DFT results

We ran r2SCAN on the O atom (of those within 4 Å) whose 1s level changes most at an O vacancy holding one H (charge +1) in In-Ga-Zn oxide (amorphous, 3:1:2 metal atomic ratio) (remark: such values missed their lab check; a learned potential made the glass; some sites aren't minima in HSE06; some sites include a lasting rearrangement of the glass) and found that its ¹⁷O NMR quadrupolar coupling magnitude abs(C_Q), averaged over 19 sites is 3.93 MHz, its smallest absolute ¹⁷O quadrupole coupling constant C_Q among 19 sites is 1.23 MHz, its ¹⁷O NMR quadrupolar coupling magnitude abs(C_Q), highest of 19 sites is 5.61 MHz and its 1σ dispersion in the magnitude of C_Q (e²qQ/h) for ¹⁷O over 19 sites is 1.17 MHz.
We ran PBEsol + Landauer transport on the fcc Cu(111) / 7 atomic planes of N-terminated rock-salt TaN(111) / fcc Cu(111) junction (listed from the bottom up, matched at 13:9:13 surface cells, strained by up to 1.5%, each crystal's close-packed rows turned from the last one's by 14° then 14°, the two leads aligned) (remark: the same calculation in r2SCAN missed its lab check on sharp joins of pure metals; an idealized interface; a layer is distorted or partly rebuilt) and found that its area-normalized resistance is 4.08 fΩ m², its average probability of electron reflection is 81.9 % and its Landauer G/A is 0.2008 ×10¹⁵ S/m².